DFT results

[GGA-PBEsol] cubic Pt-Cu compound Pt7Cu (space group Fm-3m), gallium-for-copper substitution, 1 in 4: DOS within ~0.4 eV of E_F = 1.075 states/eV per atom